Calculated properties

HSE06 predicts that neutral antisite S on the Hg sublattice in HgS (mercury sulfide) (space group P4_2/mnm) (Hg-rich environment, 32 atoms per supercell) (remark: doubtful: it includes the strain energy of another functional's geometry) has a formation energy E_f of 2.94 eV.
PET-MAD-S 1.6 (machine-learned potential) gives a neutral Ru-on-Bi antisite in Sc6RuBi2 (space group P-62m) (27-atom cell, from the pure elements) a formation energy E_f of 1.22 eV.
r2SCAN+SOC predicts that a neutral Mg vacancy defect (next to 1 La, 6 Mg and 3 Rh) in intermetallic Mg9LaRh3 (space group P-1) (relative to the pure elements, supercell of 26 atoms) (remark: doubtful: it includes the strain energy of another functional's geometry) has a formation energy E_f of 0.87 eV.
MACE-MPA-0+D3(BJ) (machine-learned potential) gives neutral antisite S on the Te sublattice in Hf3 S2 Se2 Te2 (space group C2) (relative to the pure elements, supercell of 27 atoms) a formation energy E_f of -1.29 eV.
PBEsol predicts that a neutral Al vacancy defect (site 2 of 2) in Al2SnWO8 (aluminum tin tungsten oxide) (space group Cm) (relative to the pure elements, supercell of 36 atoms) has a formation energy E_f of 12.29 eV.
optB88-vdW predicts that a neutral W interstitial in W4STe7 (space group Pm) (24-atom cell, from the pure elements) (remark: doubtful: it includes the strain energy of another functional's geometry) has a formation energy E_f of 4.06 eV.
vdW-DF-C09 gives a neutral Te vacancy defect in Hg1 Se2 Te1 Zn2 (space group P3m1) (relative to the pure elements, supercell of 24 atoms) (remark: doubtful: it includes the strain energy of another functional's geometry) a formation energy E_f of 2.01 eV.
HSE06 gives neutral antisite Ti on the Zr sublattice in ordered Zr0.25Ti0.75Fe (space group P4/mmm) (relative to the pure elements, supercell of 32 atoms) (remark: doubtful: it includes the strain energy of another functional's geometry) a formation energy E_f of -0.67 eV.
r2SCAN gives a neutral Ti vacancy defect in intermetallic Ti2NbZn (space group I4/mmm) (relative to the pure elements, supercell of 36 atoms) a formation energy E_f of 1.86 eV.
r2SCAN gives neutral C in an interstitial position in Y2HfN3 (yttrium hafnium nitride) (space group P-3m1) (relative to the pure elements, supercell of 24 atoms) a formation energy E_f of 3.90 eV.
optB88-vdW predicts that a neutral C vacancy defect (site 5 of 5) in C5 Nb1 Si4 (space group P3m1) (relative to the pure elements, supercell of 70 atoms) (remark: doubtful: it includes the strain energy of another functional's geometry) has a formation energy E_f of 4.36 eV.
OFR2 gives a neutral Sc vacancy in CaScSb (space group P4/nmm) (24-atom cell, from the pure elements) (remark: doubtful: it includes the strain energy of another functional's geometry) a formation energy E_f of 1.08 eV.
HSE06 gives neutral interstitial Cu in intermetallic ZrCuGa (space group P-6m2) (relative to the pure elements, supercell of 36 atoms) (remark: doubtful: it includes the strain energy of another functional's geometry) a formation energy E_f of 0.83 eV.
HSE06 predicts that a neutral Si-on-Cu antisite in Sr2Ir2CuSi3 (space group Amm2) (32-atom cell, from the pure elements) (remark: doubtful: it includes the strain energy of another functional's geometry) has a formation energy E_f of -0.38 eV.
PBEsol gives neutral antisite Cr on the Mo sublattice in MoCrC (molybdenum chromium carbide) (space group P3m1) (relative to the pure elements, supercell of 27 atoms) a formation energy E_f of 0.12 eV.
LDA predicts that neutral antisite Sn on the Mn sublattice (site 1 of 2) in MgMn2SnO6 (magnesium manganese tin oxide) (space group R3) (relative to the pure elements, supercell of 40 atoms) (remark: doubtful: it includes the strain energy of another functional's geometry) has a formation energy E_f of 0.79 eV.
PET-OMat-S (machine-learned potential) gives a neutral Cu vacancy in CoNiCuAl2 (space group P3m1) (30-atom cell, from the pure elements) a formation energy E_f of 1.66 eV.
r2SCAN+SOC predicts that neutral antisite Ir on the Zn sublattice in intermetallic SrIrCuZn (space group R3m) (relative to the pure elements, supercell of 32 atoms) (remark: doubtful: it includes the strain energy of another functional's geometry) has a formation energy E_f of 0.09 eV.
r2SCAN gives neutral H in an interstitial position in intermetallic IrNi8 (space group I4/mmm) (Ni-rich environment, 27 atoms per supercell) a formation energy E_f of 0.32 eV.
vdW-DF-cx gives a neutral O vacancy defect (site 8 of 8) in Ga2 Ge1 Mg3 O8 (space group Cm) (relative to the pure elements, supercell of 28 atoms) (remark: doubtful: it includes the strain energy of another functional's geometry) a formation energy E_f of 6.01 eV.
HSE06 predicts that a neutral F vacancy defect in a sheet of CuF3 (copper fluoride) (F-rich environment, 32 atoms per supercell) (remark: doubtful: two programs disagree under PBEsol) has a formation energy E_f of 1.59 eV.
r2SCAN predicts that neutral antisite Sb on the Fe sublattice in BaFe4Sb12 (barium iron antimonide) (space group Im-3) (relative to the pure elements, supercell of 34 atoms) has a formation energy E_f of 1.19 eV.
PBEsol predicts that neutral H in an interstitial position in CsRb2BiF6 (cesium rubidium bismuth fluoride) (space group R3) (relative to the pure elements, supercell of 40 atoms) (remark: doubtful) has a formation energy E_f of 1.64 eV.
r2SCAN+rVV10 predicts that a neutral W vacancy defect (site 2 of 2) in Nb1 S6 Se2 W3 (space group P-6m2) (relative to the pure elements, supercell of 36 atoms) has a formation energy E_f of 5.75 eV.
MACE-MPA-0 (machine-learned potential) gives a neutral Mg vacancy (site 1 of 3) in Mg3CdZn3O7 (space group Cm) (28-atom cell, from the pure elements) a formation energy E_f of 7.19 eV.
HSE06 predicts that neutral interstitial As in As2 Mg1 O6 (space group P-31m) (relative to the pure elements, supercell of 27 atoms) (remark: doubtful: it includes the strain energy of another functional's geometry) has a formation energy E_f of 7.17 eV.
r2SCAN+rVV10 predicts that neutral antisite Ga on the Sb sublattice in ordered In0.6Ga0.4P0.8Sb0.2 (space group P1) (relative to the pure elements, supercell of 40 atoms) has a formation energy E_f of 1.61 eV.
PBEsol gives a neutral Au vacancy defect in intermetallic AuAl (space group P4/nmm) (Al-rich environment, 32 atoms per supercell) a formation energy E_f of 0.52 eV.
HSE06 gives a neutral Cd vacancy defect (next to 4 S) in Cd3 Pb3 S4 Se2 (space group Cm) (relative to the pure elements, supercell of 36 atoms) (remark: doubtful: it includes the strain energy of another functional's geometry) a formation energy E_f of 2.26 eV.
HSE06 gives a neutral Au vacancy in Ta4AuSiC2 (space group P-6m2) (32-atom cell, from the pure elements) (remark: doubtful: it includes the strain energy of another functional's geometry) a formation energy E_f of 2.52 eV.
vdW-DF2 predicts that a neutral H vacancy defect (6-fold site) in a sheet of Cl1 H2 La1 (relative to the pure elements, supercell of 72 atoms) (remark: doubtful: it includes the strain energy of another functional's geometry) has a formation energy E_f of 1.18 eV.
PBEsol gives neutral antisite C on the Si sublattice (next to 1 C) in ordered Sn0.5Si2Ge1.5C (space group Cm) (relative to the pure elements, supercell of 30 atoms) a formation energy E_f of 1.57 eV.